Computed values

Q: What does GGA-PBEsol give for RhIr₂Cr [I4̄m2, tetragonal]?
A: The bulk modulus K is 324 GPa.

Q: What does HSE12 give for the (100) surface of Co₂BaB₂ [I4/mmm, tetragonal] (12.6 Å film)?
A: The mean density of states in a window of roughly ±0.2 eV centred on E_F is 0.222 states/eV per atom.

Q: What does GGA-PBEsol give for the (100) surface of Sn2Ge3SeTe4 [Imm2] (8.4 Å film)?
A: The surface formation energy is 0.27 J/m².

Q: What does MACE-MPA-0 (machine-learned potential) give for Cd substituting for Mg (next to 3 Ir and 5 Rh) in Mg4IrRh3 [R-3m] (1 in 16)?
A: The substitution energy is 0.95 eV.

Task: estimate the HSE result for Rb substituting for K (12-fold site) in Ruddlesden-Popper K3Zn2F7 (1 in 6) (remark: doubtful: it includes the strain energy of another functional's geometry).
Answer: substitution energy 0.14 eV

Q: What does HSE give for Co₂EuP₂ [I4/mmm, tetragonal] (remark: doubtful: it includes the strain energy of another functional's geometry)?
A: The ΔE_f is -0.73 eV/atom.

Task: estimate the SevenNet-l3i5 (machine-learned potential) result for Mn3SnC [Cmcm].
Answer: elastic Debye temperature θ_D 400.0 K

Task: estimate the HSE result for the (010) surface of HfZn₂O₄ [Pbam, orthorhombic] (4.8 Å film).
Answer: electron affinity (EA) 2.33 eV

Q: What does GGA-PBEsol give for the V_{In}× defect in InAgZr₂ [I4/mmm, tetragonal] (32-atom cell, from the pure elements)?
A: The energy of formation is 2.77 eV.

Task: estimate the r²SCAN result for a neutral Cl-on-N antisite in Sr2N2Cl [C2/c] (30-atom cell).
Answer: mean density of states in a window of roughly ±0.4 eV centred on E_F 0.281 states/eV per atom

Task: estimate the r²SCAN result for AgGa2Al3 [C2/m] (remark: doubtful).
Answer: mean density of states in a window of roughly ±0.4 eV centred on E_F 0.362 states/eV per atom

Task: estimate the optB88-vdW result for the Ba_{La} defect in La₂Sr₂O₅ [Cmce, orthorhombic] (1 in 8) (remark: doubtful: the moment doesn't fit the electron count, so bands are partly filled on this k-mesh).
Answer: total spin moment m_s of the cell 0.662 μB and maximum atom-resolved spin moment 0.086 μB

Q: What does HSE give for Cl substituting for O in SrLu2O4 [I41/amd] (1 in 16)?
A: The computed largest E_g near the Fermi energy is 4.694 eV and the computed electronic gap between occupied and empty levels is 0.000 eV.

Task: estimate the r2SCAN+D3(BJ) result for Ta substituting for Zr in MgZrF6 [Fm-3m] (1 in 4).
Answer: total spin moment m_s of the cell 1 μB and maximum atom-resolved spin moment 0.538 μB

Q: What does r²SCAN give for the Si_{Ga} defect (site 1 of 2) in Al₂Ga₄P₃As₃ [P4̄m2, tetragonal] (1 in 16) (remark: doubtful)?
A: The substitution energy is 1.66 eV.

Task: estimate the PET-MAD-S 1.6 (machine-learned potential) result for the V_{Mg}× defect in Au₆PtMg [C2/m, monoclinic] (32-atom cell, from the pure elements).
Answer: energy of formation 2.60 eV

Q: What does SCAN+rVV10 give for CdCu₂GeSe₂S₂ [Fmm2, orthorhombic]?
A: The m_e* is 0.08 m_e.

Q: What does GGA-PBEsol give for Cu₁₂IrNi [P1̄, triclinic]?
A: The mean density of states in a window of roughly ±0.4 eV centred on E_F is 0.543 states/eV per atom, the largest normal-mode wavenumber at the simulation cell's Brillouin-zone center is 264.7 cm-1 and the NiCu₆–IrCu₆ mixing energy (C2/m endmembers as reference) is -1.763 meV atom⁻¹.

Q: What does r2SCAN+rVV10 give for the Ga_{Te} defect in SrTeO₃ [P2₁/c, monoclinic] (1 in 8) (remark: doubtful: it includes the strain energy of another functional's geometry)?
A: The substitution energy is 0.71 eV.

Q: What does r²SCAN give for In₇AsSb₆ [I4̄m2, tetragonal]?
A: The lattice parameter a is 4.594 Å and the lattice parameter c is 45.40 Å.

Task: estimate the HISS result for the V_{F}× defect (site 3 of 5) in Pd₂F₅ [P1̄, triclinic] (28-atom cell) (remark: doubtful: the result may owe much to the strain of another method's geometry).
Answer: mean density of states in a window of roughly ±0.4 eV centred on E_F 0.154 states/eV per atom

Q: What does BEEF-vdW give for TaVGa [Imma]?
A: The mean density of states in a window of roughly ±0.4 eV centred on E_F is 0.764 states/eV per atom.

Q: What does MS2 give for the V_{Cs}× defect in MnNaCs₂H₆ [P3̄m1, trigonal] (30-atom cell, from the pure elements) (remark: doubtful: it includes the strain energy of another functional's geometry)?
A: The energy of formation is 1.65 eV.

Task: estimate the r²SCAN result for Mg₂Cd₂SSe₃ [Cm, monoclinic].
Answer: harmonic average of the effective mass of holes over crystal directions 0.470 m_e